First-principles data

- VZrSe4 in P2/m, sheet, 2 monolayers: LDA magnetization M 0.18 Bohr magnetons per atom
- Mg2GeSiN4 in Pmn21, Bi on the Si site, sublattice concentration 1/4: BEEF-vdW substitution energy E_sub 6.08 eV
- BiAg4Ba2As3 in P-4m2: PET-MAD-S 1.6 (machine-learned potential) mean atomic volume 24.9 A^3/atom
- CrV3 in P4/mmm: HISS mean atomic volume 12.4 A^3/atom
- Sr6MgAg in I4/mmm, (100) surface, 5.7 Å film: HSE06 (remark: doubtful) electronic density of states near the Fermi level (within about 0.2 eV) 0.999 states/eV per atom
- CuNb5 in P4/mmm, (110) surface, thickness t = 9.3 Å: PBEsol γ_surf 2.37 J m⁻²
- LiCN4H2O in P-1, sheet, 1 layer: rVV10 E_vac − E_CBM 1.72 eV
- Mo2Ta6Hf in C2/m: PET-OMAD-S (machine-learned potential) Voigt–Reuss–Hill shear modulus 52.52 GPa, VRH-averaged elastic modulus E 143.3 GPa, Hill-averaged Poisson ratio 0.364, longitudinal acoustic velocity (polycrystalline average) 3.997 km/s, S-wave velocity of the polycrystalline material 1.846 km/s, Θ_D (elastic) 238.8 K
- Pd3PtTe2Se6 in P1: PET-MAD-S 1.6 (machine-learned potential) (remark: doubtful: it includes the strain energy of another functional's geometry) ΔH_f -0.35 eV atom⁻¹
- Cr2VScO6 in R3, neutral Sc monovacancy, supercell size: 40 atoms: r2SCAN (remark: doubtful) calculated maximum gap around the Fermi energy 0.535 eV, calculated gap between the highest occupied and lowest unoccupied levels 0.535 eV
- WUB4 in Cmmm: r2SCAN (remark: doubtful) mean atomic volume 10.6 A^3/atom
- NbCoAl in Pnma, (100) surface, 12.1 Å film: HSE06 (remark: doubtful: it includes the strain energy of another functional's geometry) γ_surf 2.50 J m⁻²
- W6Ta in I4/mmm: EAM (force field) Voigt–Reuss–Hill shear modulus 141.6 GPa, VRH-averaged elastic modulus E 365.1 GPa, second-order elastic constant C11 465.9 GPa, second-order elastic constant C12 199.8 GPa, second-order elastic constant C13 201.3 GPa, second-order elastic constant C33 462.2 GPa
- Cu5Ni4Co in C2/m, (100) surface, thickness t = 12.4 Å: HSE06 (remark: doubtful) work function Φ 4.16 eV
- In4RhSc5 in P4/mmm: PET-OMat-S (machine-learned potential) second-order elastic constant C44 57.03 GPa, Hill-averaged Poisson ratio 0.290, longitudinal acoustic velocity (polycrystalline average) 4.457 km/s, S-wave velocity of the polycrystalline material 2.425 km/s, Θ_D (elastic) 289.8 K
- NaKGe2As2 in P3m1: PET-OMAD-S (machine-learned potential) Voigt–Reuss–Hill shear modulus 19.76 GPa, VRH-averaged elastic modulus E 49.26 GPa, second-order elastic constant C11 67.75 GPa, second-order elastic constant C12 20.03 GPa, second-order elastic constant C13 18.33 GPa, second-order elastic constant C33 47.07 GPa